First-principles data

Formula; System; Theory; Mean B–N distance (defect B to 3 N neighbours) [Å]; Total spin moment m_spin [μ_B]
β-Si3N4; Ti–B defect pair (Ti_Si–B_Si), charge state -1, Cs symmetry; r2SCAN; 1.592; 0